Calculated properties

Q: What does RPBE//r2SCAN+rVV10 give for the etch step (*O)2Si(CH3)2 + HF(g) + H2O(g) → (*O)2SiF(CH3) + CH4(g) + H2O(g) (HF replacing CH3, with H2O as the proton's relay) on amorphous SiO2 with 4.1 Si-CH3 per nm² (at the Si that starts bonded to O at 1.64, O at 1.65, C at 1.84 and C at 1.85 Å, whose 1.85 Å bond breaks, 1.45 nm² cell) (remark: not checked against measurements; may include the release of crowding strain; one patch of a glass that a learned potential made; one site of one small amorphous model)?
A: The E(separated products) − E(separated reactants) is -1.68 eV and the adsorbed product complex energy with respect to the isolated reactants is -1.50 eV.

Q: What does r2SCAN on HSE06 geometries give for a pair made of a vacancy on the Al sublattice and a C atom occupying an Al lattice site in alpha-alumina [R-3c] (charge +2, spin 2, about C1 symmetry) (remark: the ground state is unsure)?
A: The total net spin on aluminum atoms is -0.07 electrons, the total net spin on carbon atoms is 0.00 electrons and the total net spin on oxygen atoms is 4.07 electrons.

Task: estimate the rev-vdW-DF2//r2SCAN+rVV10 result for Mo(CO)6 adsorbed on a full inhibitor layer of benzotriazole (bound by benzotriazole → C6H5N3*; 2.0 per nm²), less one molecule per cell, on clean (110) facet of W (1.48 nm² cell) (remark: not checked against measurements).
Answer: energy change on adsorption of the intact molecule (negative if bound) -0.40 eV

Task: estimate the HSE06 on r2SCAN geometries result for an O atom (bonded to 1 In and 2 Ga; 2.72 Å from the defect) at an O vacancy (charge 0; the missing O was bonded to 1 In and 3 Ga; nearest metals Ga at 1.3 Å, In at 2.2 Å, Ga at 2.4 Å, Ga at 3.0 Å and In at 3.5 Å) in amorphous In-Ga oxide (In:Ga = 1:5) (remark: such values missed their lab check; a learned potential made the glass).
Answer: ¹⁷O quadrupolar coupling constant C_Q 4.00 MHz